Simulation summary

At the RPBE ΔSCF on r2SCAN+rVV10 geometries level, a surface Mo atom (bonded to H and 10 Mo, and to Si of the adsorbate; level with the adsorbate-free surface's top heavy atom; one of 3 alike) beside the adsorbed product of the step SiH2* → SiH* + H* (earlier: SiH4 dissociates at its bond to H, then the fragment gives H to the face) on clean Mo(110) (coverage 0.89 per nm²) (remark: its lab check passed, but had no case like this; the product may have lower forms) shows a binding energy of the Mo 3d5/2 photoemission line (zero at the Fermi level, calibrated using one measured line) of 227.68 eV and a Mo 3d5/2 core-level shift with respect to the substrate line of -0.22 eV. At the HSE06 ΔSCF on r2SCAN+rVV10 geometries level, a Mo atom (in ClMoO2; bonded to 2 O and Cl, and to P of the surface) of the adsorbed product of the step MoO2Cl2 → MoO2Cl* + Cl* on bare InP(110) (coverage 0.68 per nm²) (remark: its lab check passed, but had no case like this; its calibration, in a metal, may not carry over; the product may have lower forms; less sure, as electrons probably drifted into a level that the hole pulls down; functionals disagree widely; less sure for a transition metal in a compound) shows a Mo 3d5/2 core ionization energy (relative to the vacuum level of the surface with no adsorbate, calibrated using one experimental peak) of 236.67 eV.